DFT results

[r2SCAN+rVV10] H-terminated Si(001)-(2×1), band of the Ge-H stretch of GeH bonded to two Si (one mode per cell) at the reacting site after the step H* + H* → H2(g) (with both atoms from the first of two neighbouring top atoms that aren't dimerised (SiH-H and GeH-H); each site atom also has an outer H), slab model with a cell area of 2.4 nm² (remark: the product may have lower forms): harmonic wavenumber = 2062 cm-1, anharmonic wavenumber (Morse estimate) = 1982 cm-1, harmonic wavenumber with D in place of H = 1468 cm-1
[PBEsol] Q³ α-cristobalite SiO2(101) surface (4.9 SiOH nm⁻²), band of the umbrella of CH3 bonded to C (6 modes per cell) at the reacting site after the step O-H* + Mo(NtBu)2(NMe2)2 → O-Mo(NtBu)2(NMe2)* + HNMe2, slab model with a cell area of 1.6 nm² (remark: such values missed their lab check in r2SCAN+rVV10; the product may have lower forms): harmonic wavenumber (intensity-weighted mean) = 1313 cm-1